First-principles data

Ga4SeTe3 (space group P-3m1), P substituting for Te (P_Te) (site 3 of 3), 1-in-18 replacement by LDA (remark: doubtful: it includes the strain energy of another functional's geometry) => energy of substitution 0.6 eV
HfS6Sn2 (space group C2/m), two-dimensional structure, layer count 1 by HSE06@PBE => calculated bandgap energy 1.9 eV
GePd6Si2 (space group P-62m) by PBEsol => compression modulus 194 GPa
NbO5Ta (space group Pm), neutral Nb self-interstitial (Nb_i), +1% biaxial epitaxial strain on (001) (ordered-phase indexing), 28-atom simulation cell by PBEsol => calculated maximum gap around the Fermi energy 1.355 eV, calculated energy of the lowest unoccupied state relative to the highest occupied state 0.000 eV